Calculated properties

crystal; system; functional; remark; vertical level above valence band of orthorhombic Hf0.5Zr0.5O2 (charge +2 to +1) [eV]; reorganisation energy released in charge state +1 after vertical charge transition from +2 [eV]; mass-weighted structural difference between the equilibrium geometries in charge states +2 and +1 [amu^½ Å]
O vacancy near the interface of orthorhombic Hf₀.₅Zr₀.₅O₂(100) on amorphous SiO₂; 2-coordinated site (all Si) in amorphous SiO₂, 3.3 Å away from interface 2; HSE06 hybrid DFT; "one site in one model; a metastable level; this method missed its lab check; includes rebonding"; 5.04; 2.85; 11.3